[r2SCAN meta-GGA] CrO(SeO4) (space group P-1): mean Bader atomic volume of chromium = 6.9 Å^3, mean Bader atomic volume of selenium = 8.1 Å^3, mean Bader atomic volume of oxygen = 14.0 Å^3
[r2SCAN meta-GGA] Ca₂Mg₃Pt₂Ga intermetallic (space group Cm): mean Bader atomic volume of calcium = 15.1 Å^3, mean Bader atomic volume of magnesium = 11.4 Å^3, mean Bader atomic volume of platinum = 42.3 Å^3, mean Bader atomic volume of gallium = 24.9 Å^3
[r2SCAN meta-GGA] Zn₇Ga₂ intermetallic (space group P3̄1m): mean Bader atomic volume of zinc = 14.7 Å^3, mean Bader atomic volume of gallium = 16.5 Å^3
[r2SCAN+rVV10] PbGaBrCl₄ (space group C2/m): mean Bader atomic volume of lead = 25.2 Å^3, mean Bader atomic volume of gallium = 11.0 Å^3, mean Bader atomic volume of bromine = 40.5 Å^3, mean Bader atomic volume of chlorine = 34.1 Å^3
[r2SCAN meta-GGA] KNa3H4 (space group I4/mmm): mean Bader atomic volume of potassium = 20.8 Å^3, mean Bader atomic volume of sodium = 10.6 Å^3, mean Bader atomic volume of hydrogen = 19.2 Å^3
[r2SCAN+rVV10] La4Sb2PSe (space group P2/m): mean Bader atomic volume of lanthanum = 23.7 Å^3, mean Bader atomic volume of antimony = 42.7 Å^3, mean Bader atomic volume of phosphorus = 34.8 Å^3, mean Bader atomic volume of selenium = 34.6 Å^3
[r2SCAN+rVV10] Ca₃TeS₂ (space group Immm): mean Bader atomic volume of calcium = 13.8 Å^3, mean Bader atomic volume of tellurium = 44.2 Å^3, mean Bader atomic volume of sulfur = 34.8 Å^3
[r2SCAN+rVV10] C₁₃H₁₀ClI₂N (space group C2/c): mean Bader atomic volume of carbon = 10.5 Å^3, mean Bader atomic volume of hydrogen = 6.1 Å^3, mean Bader atomic volume of nitrogen = 13.5 Å^3, mean Bader atomic volume of iodine = 46.8 Å^3, mean Bader atomic volume of chlorine = 32.0 Å^3
[r2SCAN+rVV10] LiPbI3 (space group P21/m): mean Bader atomic volume of lithium = 4.2 Å^3, mean Bader atomic volume of lead = 26.9 Å^3, mean Bader atomic volume of iodine = 53.5 Å^3
[r2SCAN+rVV10] Sr₂ZnSbP (space group Cmc2₁): mean Bader atomic volume of strontium = 20.4 Å^3, mean Bader atomic volume of zinc = 19.1 Å^3, mean Bader atomic volume of antimony = 47.6 Å^3, mean Bader atomic volume of phosphorus = 36.4 Å^3
[r2SCAN+U] barium zinc tungsten oxide (Ba₃ZnW₂O₉) (space group C2): mean Bader atomic volume of barium = 21.2 Å^3, mean Bader atomic volume of zinc = 8.8 Å^3, mean Bader atomic volume of tungsten = 9.6 Å^3, mean Bader atomic volume of oxygen = 12.5 Å^3
[r2SCAN meta-GGA] ordered Hf₀.₅Zr₀.₅B₂ (space group P6/mmm): mean Bader atomic volume of hafnium = 11.4 Å^3, mean Bader atomic volume of zirconium = 11.9 Å^3, mean Bader atomic volume of boron = 9.3 Å^3